Task: estimate the HSE06 result for tetragonal TaGa2Al3 (P-4m2, #115).
Answer: density of states within about 0.4 eV of the Fermi level 0.355 states/eV per atom

Task: estimate the rev-vdW-DF2 result for rock-salt aluminium antimonide.
Answer: density of states within about 0.4 eV of the Fermi level 0.512 states/eV per atom and highest zone-centre vibration of the computed cell 202.3 cm⁻¹

Task: estimate the rev-vdW-DF2 result for orthorhombic Mg2CdPd3Zn2 (Immm, #71).
Answer: density of states within about 0.4 eV of the Fermi level 0.260 states/eV per atom

Q: What does PBEsol give for orthorhombic Ga3NAs2 (Imm2, #44)?
A: The density of states within about 0.4 eV of the Fermi level is 0.046 states/eV per atom.